Calculations on monoclinic HfSiGeN4 in #8 with GGA-PBEsol yield a mixing energy relative to HfGe2N4 and HfSi2N4 in the R3m structure of 24.02 meV atom⁻¹.